Simulation summary

Q: What does RPBE give for indium(III) phosphide (F-43m, No. 216) (in uniaxial strain normal to (100), lateral lattice held)?
A: The σ_true at 36% tensile strain is 15.2 GPa, the σ_true at 39% tensile strain is 15.1 GPa, the σ_true at 42% tensile strain is 14.9 GPa and the σ_true at 45% tensile strain is 14.6 GPa.